Calculated properties

Within r²SCAN+U, Mg3Ti9O20 (magnesium titanium oxide) in P1 is found to have an elastic tensor component C45 of 2.8 GPa, an elastic tensor component C46 of 0.0 GPa and an elastic tensor component C56 of 0.0 GPa.
Within r²SCAN, MgGa3Al2 intermetallic in Cmmm is found to have a mean Bader charge on magnesium atoms of 1.57 e, a mean Bader charge on gallium atoms of -0.79 e and a mean Bader charge on aluminum atoms of 0.41 e.
Within r²SCAN, Hf4PtN2 in Cmcm is found to have a reflectivity for light of wavelength 450 nm of 42 %, a reflectivity for light of wavelength 550 nm of 48 %, a reflectivity for light of wavelength 633 nm of 53 % and a reflectivity for light of wavelength 650 nm of 53 %.
V2MnIr3 intermetallic in Cmmm was studied in r²SCAN, where its unscreened plasma energy of the conduction electrons equals 4.73 eV, its lowest bare plasma energy over all polarisations equals 3.76 eV, its solar-weighted absorptance of an optically thick sample equals 37 %, its luminous transmittance T_lum for a 10 nm thin film equals 10 %, its hyperbolic spectral bandwidth Δ(ħω) equals 0.00 eV and its mean imaginary part of the interband dielectric function from 800 to 2500 nm equals 43.
Within r²SCAN, CoNiPt intermetallic in P21/m is found to have a mean atomic volume of 12.5 A^3/atom.
Within r²SCAN, LaZrS3 (lanthanum zirconium sulfide) in Pnma is found to have a mean Bader charge on lanthanum atoms of 1.88 e, a mean Bader charge on zirconium atoms of 1.98 e and a mean Bader charge on sulfur atoms of -1.29 e.
Ag2AuNpCl8 (silver gold neptunium chloride) in P-1 was studied in r²SCAN+rVV10, where its mean atomic volume equals 25.6 A^3/atom.
Au8In3 intermetallic in C2/m was studied in r²SCAN, where its C_abs/V of a small sphere in water (400–700 nm) equals 18 μm²/μm³ and its C_abs/V of a small sphere in water (700–1350 nm) equals 2.4 μm²/μm³.
BiInS2 (bismuth indium sulfide) in R3m was studied in r²SCAN+rVV10 shifted to the HSE06 gap, where its calculated energy difference ΔE (absorption onset minus band gap) equals 0.06 eV, its lowest photon energy with direct absorption coefficient α_dir ≥ 10 μm⁻¹ equals 1.68 eV, its direct absorption coefficient at 589 nm equals 29 per μm and its ideal PCE at 0.5 μm absorber thickness (direct transitions only) equals 27.8 %.
CaPbGeO5 in C2/c was studied in HSE, where its calculated VBM–CBM gap equals 2.95 eV.
Within r²SCAN+rVV10, Ba3Pd2As4 in C2/m is found to have a mean imaginary part of the interband dielectric function from 800 to 2500 nm of 8.5.
Within r²SCAN, Ca3RuIn3Sn2 in P-62m is found to have a mean Bader charge on calcium atoms of 1.35 e, a mean Bader charge on ruthenium atoms of -1.17 e, a mean Bader charge on indium atoms of -0.08 e and a mean Bader charge on tin atoms of -1.32 e.
Fe3Rh12Zn intermetallic in P4/mmm was studied in r²SCAN, where its average volume of iron atoms by Bader partitioning equals 9.8 Å³, its average volume of rhodium atoms by Bader partitioning equals 14.7 Å³ and its average volume of zinc atoms by Bader partitioning equals 10.3 Å³.
TlHP2O7 in P21/c was studied in r²SCAN, where its average volume of thallium atoms by Bader partitioning equals 15.3 Å³, its average volume of hydrogen atoms by Bader partitioning equals 1.7 Å³, its average volume of phosphorus atoms by Bader partitioning equals 2.9 Å³ and its average volume of oxygen atoms by Bader partitioning equals 16.5 Å³.
Ti3Ru2 intermetallic in P4/mmm was studied in r²SCAN, where its average volume of titanium atoms by Bader partitioning equals 11.4 Å³ and its average volume of ruthenium atoms by Bader partitioning equals 20.2 Å³.
Tm2Pd2In intermetallic in P4/mbm was studied in r²SCAN, where its Pd–Pd nearest-neighbor distance equals 2.78 Å, its nearest-neighbour bond length d(Tm–Pd) equals 2.80 Å and its nearest-neighbour bond length d(Pd–In) equals 3.00 Å.
Within r²SCAN, MgNi2IrB (magnesium nickel iridium boride) in P4/mmm is found to have an electric field gradient (EFG) Vzz at magnesium nuclei of 1.28 ×10²¹ V/m², a η of the EFG at Mg of 0.00, a Mg quadrupolar coupling magnitude of 6.14 MHz, a highest zero-field quadrupole resonance frequency of the Mg nuclei of 1.84 MHz, an electric field gradient (EFG) Vzz at nickel nuclei of 3.54 ×10²¹ V/m² and a η of the EFG at Ni of 0.47.
Within r²SCAN, Ni2AgZn9 intermetallic in P4/mmm is found to have a 3d orbital population per Ni atom (occupied states) of 9.1, a centre of gravity of the occupied Ni 3d states with respect to the Fermi energy of -1.86 eV, a 4d orbital population per Ag atom (occupied states) of 9.8, a centre of gravity of the occupied Ag 4d states with respect to the Fermi energy of -5.83 eV, a 3d orbital population per Zn atom (occupied states) of 10 and a centre of gravity of the occupied Zn 3d states with respect to the Fermi energy of -7.91 eV.
NaBr11 (sodium bromide) in P-1 was studied in r²SCAN+rVV10, where its DOS effective mass md* of the conduction band equals 1.9 m₀, its conduction band effective density of states Nc at 300 K equals 6.6e+19 cm⁻³, its E_CB2 − E_CB1 equals 0.27 eV, its valence-band hole effective mass equals 2.3 m₀, its mh* (DOS) equals 3.3 m₀ and its VB effective density of states at 300 K equals 1.5e+20 cm⁻³.
Ca2Pt2Zn3 intermetallic in C2/m was studied in r²SCAN, where its G equals 29.2 GPa, its elastic modulus (E) equals 76.6 GPa, its Poisson ratio equals 0.31, its crystallographic density Dx equals 8.07 g/cm3, its incompressibility K equals 61.7 GPa and its universal elastic anisotropy (AU) equals 1.5.
FrAgPS3 in C2/m was studied in r²SCAN + spin-orbit coupling, where its spin splitting ΔEVB equals 0.00 meV, its valence-band spin-splitting constant equals 0.00 eV Å, its spin-orbit-induced spin splitting in the conduction band equals 0.00 meV and its spin-splitting strength α in the conduction band equals 0.00 eV Å.
Within r²SCAN, Ti10In3Sb3 (titanium indium antimonide) in P-62m is found to have a resistivity–mean free path product along the worst axis of 43.7 ×10⁻¹⁶ Ω m².
C7H19IN2 in P21 was studied in r²SCAN+rVV10 shifted to the HSE06 gap, where its lowest photon energy with direct absorption coefficient α_dir ≥ 1 μm⁻¹ equals 5.90 eV, its calculated energy difference ΔE (absorption onset minus band gap) equals 0.03 eV, its lowest photon energy with direct absorption coefficient α_dir ≥ 10 μm⁻¹ equals 5.98 eV, its direct absorption coefficient at 589 nm equals 0.00 per μm and its ideal PCE at 0.5 μm absorber thickness (direct transitions only) equals 0.0 %.
Within r²SCAN, Ba6PdPtIn intermetallic in P312 is found to have an incompressibility of 18 GPa.
Ca2Ni6SiP in R-3m was studied in r²SCAN, where its ΔHf equals -0.46 eV per atom.
In2Ga7Sn in Cmmm was studied in r²SCAN, where its mean atomic volume equals 22.0 A^3/atom.
Within r²SCAN+rVV10, C24H24MnN6O8S2 in P-1 is found to have a nearest-neighbour bond length d(Mn–O) of 2.14 Å.
BaGa2Se4 in I422 was studied in r²SCAN+rVV10, where its m* of holes parallel to the (001) plane equals 0.96 m₀ and its c-axis hole effective mass equals 1.1 m₀.
skutterudite LaFe4As12 was studied in r²SCAN, where its average spin moment per Fe atom including induced moments equals 0.24 Bohr magnetons.
Zr4FeAl in P4/mcc was studied in r²SCAN, where its density of states at the Fermi energy equals 0.95 per eV per atom.
Sr2Ag5Ga2 intermetallic in P4/mmm was studied in r²SCAN, where its calculated VBM–CBM gap equals 0.00 eV.
Within r²SCAN, Mn2HfAl in Fm-3m is found to have a local magnetic moment on Mn of 3.16 Bohr magnetons, a local magnetic moment on Hf of -0.47 Bohr magnetons and a local magnetic moment on Al of -0.12 Bohr magnetons.